First-principles data

* Al1 Ga2 In1 S6 (R3, rhombohedral): r2SCAN (remark: doubtful: it includes the strain energy of another functional's geometry) energy of mixing from GaAlS3 and GaInS3 in the R-3 structure 14.97 meV/atom